Simulation summary

zinc-blende GaAs in F-43m, Ga on As's site next to Si on As's site, charge +1, spin 1, about Cs symmetry, nucleus: As with 4 Ga at 2.45 to 2.48 Å, 3.88 Å from the atom with the most spin, mean of 2 alike / PBEsol on HSE06 geometries (remark: the ground state is unsure; a mean over unlike nuclei or directions; not a gapped ground state in this method; the isotropic part lacks core polarization; in a test radical the isotropic part was over 25% off the all-electron value) / ⁷⁵As isotropic hyperfine coupling constant a_iso: 13.0 MHz / ⁷⁵As dipolar hyperfine coupling A_dip (A∥ = A_iso + 2A_dip): 6.63 MHz